With hybrid DFT (HSE06), we obtain for Ba₇CaW₈N₂₄ (P1) a calculated fundamental gap including spin–orbit effects of 2.30 eV, a theoretical density of 7.08 g/cm^3 and an energy relative to competing phases of 80 meV/atom. With r²SCANh, we obtain for Sr₂₄HfSn₃O₃₂ (Pm3̄m) a calculated fundamental gap including spin–orbit effects of 3.96 eV, a theoretical density of 5.06 g/cm^3 and an energy relative to competing phases of 29 meV/atom.